Calculated properties

The (110) surface of Fr2RbLuF6 [Fm-3m] (6.8 Å film) was studied in DFT-r2SCAN, where its VBM depth below vacuum equals 6.33 eV.
RbLiTeCl₆ (112̄0) [#149] (6.6 Å film) was studied in DFT-HSE06, where its VBM depth below vacuum equals 7.40 eV.
Within HISS+SOC, a sheet of Sb₂SSeI₂ [#6] (3 layers) (remark: doubtful) is found to have a VBM depth below vacuum of 5.93 eV.
Within DFT-PBEsol, the (11-20) surface of KHoS2 [R-3m] (8.0 Å film) (remark: not the ground state) is found to have a VBM depth below vacuum of 4.49 eV.
Within DFT-HSE06, Ba₂MgF₆ (101̄0) [#164] (9.9 Å film) is found to have a VBM depth below vacuum of 7.29 eV.
Within DFT (LDA), CsH₂N (010) [#11] (10.4 Å film) is found to have a VBM depth below vacuum of 2.94 eV.
A sheet of ZrTiSnS₆ [#146] (2 layers) was studied in DFT (LDA) (remark: doubtful: the cells may differ in a second way, such as a distortion that only some of them made, so their differences needn't come from the stated change), where its VBM depth below vacuum equals 6.68 eV.
LiSnBr₃ (010) [#11] (4.3 Å film) was studied in optB88-vdW, where its VBM depth below vacuum equals 6.51 eV.
Within DFT-PBEsol, the (100) surface of Ba4SbTe2Cl [I4/mmm] (13.7 Å film) is found to have a VBM depth below vacuum of 3.28 eV.
Within DFT (LDA), Ba₃Si₂As₄ (001) [#15] (12.9 Å film) is found to have a VBM depth below vacuum of 3.68 eV.
A sheet of In₂SeS [#44] (2 layers) was studied in optB86b-vdW, where its VBM depth below vacuum equals 5.99 eV.
Within DFT-r2SCAN, the (11-20) surface of MgPbSSe [P-6m2] (4.0 Å film) is found to have a VBM depth below vacuum of 5.60 eV.
rutile GeO₂ (100) [#136] (11.1 Å film) was studied in DFT-r2SCAN, where its VBM depth below vacuum equals 8.80 eV.
The (100) surface of Zn2GaNO2 [Cmc21] (14.4 Å film) was studied in HISS, where its VBM depth below vacuum equals 6.75 eV.
Within DFT-r2SCAN, cubic BAs (110) (6.8 Å film) is found to have a VBM depth below vacuum of 5.48 eV.
Within DFT-HSE06, SrRu₂O₆ (101̄1) [#193] (4.1 Å film) is found to have a VBM depth below vacuum of 6.18 eV.